DFT results

Within r2SCAN meta-GGA, barium tellurite (R3m) is found to have a ρ of 5.61 g/cc, a signed distance to the hull of all other phases (positive above) of 108 meV atom⁻¹ and an E_coh per atom of 4.56 eV atom⁻¹.